[DFT (LDA)] trigonal ordered GaTe₀.₂₅Se₀.₇₅ (space group No. 156): E_rel (reference: P3̄m1 ordering, 17% unlike pairs) = -0.117 meV per atom, directionally averaged hole effective mass (harmonic mean) = 0.156 m0